Simulation summary

cubic AlSb (aluminum antimonide) (space group #216), -1.5% biaxial strain in the (110) plane by GGA-PBEsol → density 4.322 g/cm³, mean distance to the nearest neighbour 2.640 Å, shortest distance from Al to its first shell of neighbours 2.640 Å, longest distance from Al to its first shell of neighbours 2.656 Å, strain normal to the (110) plane 1.026 %; vs observed: unstrained AlSb (cubic, F-43m): density = 4.26 g/cm³ (298 K)
CdHgSe2 (space group P3m1) by GGA-PBEsol → volume 29 Å³ per atom
tetragonal MgZnO2 (space group #115), -1.6% biaxial strain in the (100) plane by GGA-PBE → volume 12 Å³ per atom
tetragonal Ba2SeS (space group #123) by PW91 (remark: doubtful: it includes the strain energy of another functional's geometry) → energy of mixing from BaS and BaSe in the Fm-3m structure 12.22 meV/atom